When CsNpAgS3 (Cmcm) (under biaxial strain of +3.6% in the (001) plane) is calculated with DFT-PBEsol, the longest distance from Ag to its first shell of neighbours is 2.548 Å and the strain normal to the (001) plane is -0.767 %.
When HgGa4As4S (R3m) (under biaxial strain of -2.4% in the (10-10) plane) is calculated with DFT-HSE06, the calculated smallest direct gap is 1.283 eV, the energy relative to the unstrained cell is 13.13 meV/atom and the mean in-plane stress, positive in tension is -3.816 GPa.